First-principles data

## monoclinic HfO2 (space group P21/c), interstitial F next to interstitial H, charge +1, spin 1/2, about C1 symmetry, nucleus: Hf with 7 O at 2.04 to 2.24 Å, 4.25 Å from the atom with the most spin
DD-PBE0 on HSE06 geometries results
remark: the isotropic part lacks core polarization
isotropic hyperfine coupling constant of ¹⁷⁷Hf: 11.2 MHz
b(¹⁷⁷Hf) in A∥ = a + 2b: 2.69 MHz